Computed values

PET-OMAD-S (machine-learned potential) gives Sc2CuGeN4 (P-6m2) a heat of formation of -0.62 eV atom⁻¹.
DFT-PBEsol gives Si5Ge4Sn (R3m) a heat of formation of 0.06 eV atom⁻¹.